Calculated properties

Crystal  Symmetry  Functional  Theoretical Eg [eV]
tetraarsenic trisulfide  P21/m  DD-r2SCANH with spin-orbit coupling  3.33
ordered Mg0.2Zn0.8S  Imm2  hybrid DFT (HSE06)  3.59
AgGaSn2P4  I-4  hybrid DFT (HSE06)  0.85
Ta9Ir8AuGa2Ge7  P3m1  hybrid DFT (HSE06)  1.34
ZrAuIn  F-43m  HSEsol  0.70
FeAsP  Pmn21  hybrid DFT (HSE06)  1.41
Mg7Sn2Sb2  Fd-3m  hybrid DFT (HSE06)  0.54
ZnSb2  Pbca  hybrid DFT (HSE06)  0.88
SnN2  Pa-3  hybrid DFT (HSE06)  2.35
Ca2OCl2  P21/c  hybrid DFT (HSE06)  5.74
MnGe2O6  Pnnm  hybrid DFT (HSE06)  2.91
MgIn4P4Te  R3m  DD-r2SCANH with spin-orbit coupling  1.33